First-principles data

GGA-PBEsol gives trigonal ordered InP₀.₅As₀.₅ (space group P3m1) (P3m1-ordered, unlike-pair fraction 33%) a volumetric mass density of 5.228 g/cm^3, an average nearest-neighbor distance ⟨dNN⟩ of 2.569 Å, an a-axis lattice constant of 4.223 Å and a length of lattice vector c of 20.70 Å.
GGA-PBE predicts that monoclinic FeCl₂ (iron(II) chloride) (space group C2/m) (remark: not the ground state; doubtful) has a density of electronic states g(E) within roughly 0.4 eV on either side of the Fermi level of 0.891 states/eV per atom.
GFN1-xTB (tight binding) predicts that monoclinic Ga₅AlN₆ (space group Cm) (+1.5% biaxial strain parallel to (100)) has a mean atomic volume of 13.1 Å³ per atom.
LDA predicts that rhombohedral TiSi₄C₅ (space group R3m) (at 2 GPa) has a volume strain εV of -0.900 %.